Simulation summary

Ti3PtP2 (Pnma) was studied in r²SCAN+rVV10, where its calculated density equals 7.32 g/cc, its energy relative to competing phases equals 206 meV per atom, its cohesive energy per atom equals 5.69 eV atom⁻¹ and its density of states at the Fermi energy equals 0.59 per eV per atom.
Within DFT-PBEsol, FeMo3 (No. 223) is found to have a bulk modulus B_0 of 262 GPa.
Within DFT-r2SCAN, Cu4Mn3Si (No. 166) is found to have a magnetization M of 0.00 μB/atom.
TiMoRe2 (Fm-3m) was studied in DFT-r2SCAN, where its bulk modulus B_0 equals 291 GPa.
Within r²SCAN+rVV10, NiSe4 (P21/c) is found to have a magnetization M of 0.04 μB/atom.
HoOBr (P4/nmm) was studied in r²SCAN+rVV10, where its modulus of elasticity in shear equals 31 GPa and its E equals 75 GPa.
InTaN (Cmc21) was studied in DFT-r2SCAN, where its calculated density equals 10.67 g/cc, its cohesive energy per atom equals 5.90 eV atom⁻¹ and its density of states at the Fermi energy equals 0.19 per eV per atom.
Within r²SCAN+U, Mo4AlLiO8 (No. 26) is found to have a modulus of elasticity in shear of 64 GPa and an E of 170 GPa.
Within r²SCAN+rVV10, SnLaSbO6 (No. 149) is found to have a cell volume per atom of 14.2 A^3/atom.
Within the RPA on formation and cohesion (on r²SCAN's orbitals), LaCBr (C2/m) is found to have a RPA-calculated E_form of -1.24 eV atom⁻¹.
Within DFT-HSE06, NiCu3O5 (No. 2) is found to have a formation enthalpy of -0.66 eV atom⁻¹.
Within DFT-r2SCAN, Fe2CuTlSe2S2 (No. 37) is found to have a modulus of elasticity in shear of 10 GPa and an E of 26 GPa.
Within DFT-r2SCAN, Al2CeLaO6 (No. 121) (remark: the magnetic order is undecided) is found to have a magnetization M of 0.10 μB/atom.
Within DFT-r2SCAN, Al2NiFe (No. 123) is found to have a calculated density of 5.88 g/cc, an energy relative to competing phases of 14 meV per atom, a cohesive energy per atom of 4.60 eV atom⁻¹ and a density of states at the Fermi energy of 0.35 per eV per atom.
Within PBEsol against the same structure relaxed again, MgTe (No. 223) (compare: structure) is found to have a PBEsol energy above the lower-energy polymorph reported for this attempt of 99 meV per atom.
Within DFT-HSE06, La2CuAlO6 (R32) is found to have a computed min. direct gap of 2.40 eV, a calculated density of 6.91 g/cc and an energy relative to competing phases of 53 meV per atom.
Ru2B3 (10-12) (No. 194) was studied in DFT-r2SCAN, where its work function φ equals 4.87 eV.
CoSb2Te5 (No. 12) was studied in r²SCAN+rVV10, where its calculated density equals 6.67 g/cc, its energy relative to competing phases equals 57 meV per atom, its cohesive energy per atom equals 2.98 eV atom⁻¹ and its density of states at the Fermi energy equals 0.31 per eV per atom.
Within r²SCAN+rVV10, BeHgO2 (No. 1) is found to have a formation enthalpy of -1.63 eV atom⁻¹.
Within r²SCAN+U, BiMnO4B (No. 62) is found to have a maximum local magnetic moment of 4.14 μ_B, a saturation magnetization of 0.00 T and an energy gain of the FM state over the most stable alternative spin configuration of -23 meV per magnetic atom.
NiSe (No. 129) was studied in r²SCAN with spin-orbit coupling, self-consistent, where its magnetic anisotropy energy density K calculated self-consistently with r²SCAN equals -0.76 MJ/m³ and its MAE per magnetic atom (r2SCAN, self-consistent) equals -0.168 meV.
CoVTi8 (No. 83) was studied in DFT-r2SCAN, where its calculated density equals 5.07 g/cc, its energy relative to competing phases equals 45 meV per atom, its cohesive energy per atom equals 4.73 eV atom⁻¹ and its density of states at the Fermi energy equals 1.16 per eV per atom.
Zn2PtRh (No. 225) was studied in DFT-r2SCAN, where its bulk modulus B_0 equals 200 GPa.
Ti4Mg7Li21N16 (No. 217) was studied in a learned potential, on a structure that the potential relaxed and DFT didn't, where its volume of the MLFF-optimized structure without DFT optimization equals 9.76 A^3/atom, its MLIP formation energy (MLIP-relaxed structure, no DFT relaxation) equals -0.781 eV atom⁻¹ and its ML-potential decomposition energy (negative if stable, structure relaxed by the potential and not by DFT) equals 104 meV per atom.
Within DFT-r2SCAN, Ag3B2 (No. 147) is found to have a cell volume per atom of 13.2 A^3/atom.
Within r²SCAN+U, NiLu2O4 (No. 62) is found to have a formation enthalpy of -3.00 eV atom⁻¹.
ScSrO2 (No. 123) was studied in DFT-r2SCAN, where its calculated density equals 4.00 g/cc, its energy relative to competing phases equals 143 meV per atom, its cohesive energy per atom equals 5.92 eV atom⁻¹ and its density of states at the Fermi energy equals 0.04 per eV per atom.
MnCu2Cl4 (No. 121) was studied in DFT-HSE06 (remark: the magnetic order is undecided), where its magnetization M equals 0.71 μB/atom.
Within DFT-PBEsol, SrV3Sb4 (Fmmm) is found to have a calculated density of 7.24 g/cc, an energy relative to competing phases of 34 meV per atom and a density of states at the Fermi energy of 0.72 per eV per atom.
Within DFT-r2SCAN, Mn2C (Pnnm) is found to have a calculated density of 6.39 g/cc, a cohesive energy per atom of 4.77 eV atom⁻¹ and a density of states at the Fermi energy of 0.45 per eV per atom.
Within DFT-PBEsol, SnInV6 (201) (No. 200) is found to have a work function φ of 4.21 eV.
Within r²SCAN+rVV10, Cu4Mn2Ba3As2Te4 (109) (No. 139) is found to have an ionization potential (IP) of 3.58 eV.